At the DFT-PBEsol level, A-gadolinium(III) oxide shows a formation energy from the elements of -3.56 eV per atom. As measured, Gd2O3 (body-centred cubic, Ia-3) has a formation enthalpy of -433.9 kcal/mol (298.15 K).